Si on C's site near the interface of nitrided SiO2 on the polar faces of 4H-SiC, 3.1 Å into the 4H-SiC from interface 2, the C face, (000-1), of 4H-SiC against nitrided SiO2, at a site bonded to 4 Si
functional: DFT-r2SCAN
remark: one site in one model; one charge is only metastable; includes a wider rearrangement of the stack; not converged with the cell's size; a broken-symmetry spin state; the same calculation in HSE06 missed its lab check
transition level above valence band of 4H-SiC (+3/+2): -0.15 eV